Within r²SCAN, NaMnZrO4 (Imma) is found to have a net spin moment of 0.00 Bohr magnetons per atom.
K6CoGe2O8 (P-1, triclinic) was studied in PBE+U, where its net spin moment equals 0.18 Bohr magnetons per atom.
ScBiFe2O6 (R3, rhombohedral) (spins ferromagnetic) was studied in PBEsol, where its net spin moment equals 1.00 Bohr magnetons per atom.
Ba2CuSe3 (P-6, hexagonal) was studied in PBEsol, where its net spin moment equals 0.13 Bohr magnetons per atom.
Within PW91, FeCo3 (P4/mmm, tetragonal) is found to have a net spin moment of 1.88 Bohr magnetons per atom.
Co2GeSi (P4/mmm, tetragonal) (at 8 GPa) was studied in PBE, where its net spin moment equals 0.21 Bohr magnetons per atom.
Within PBEsol, TaNbCo4 (P-6m2, hexagonal) (+2% biaxial strain in the (0001) plane, other dimensions held) (remark: doubtful) is found to have a net spin moment of 0.31 Bohr magnetons per atom.
L12 Fe3Ga (+3% uniaxial strain along [001], other dimensions held) was studied in LDA, where its net spin moment equals 1.70 Bohr magnetons per atom.